Within DFT (PBEsol), Y2ScGe2 [P4/mbm, tetragonal] is found to have a ΔE_f of -0.9 eV per atom.

Within r2SCAN meta-GGA, the point defect Y_Sr (next to 10 Ca and 2 Sr) in Sr3Ca5 [Cmmm, orthorhombic] (8.33% Y) is found to have a D(E) averaged from about 0.4 eV below to about 0.4 eV above E_F of 1.169 states/eV per atom.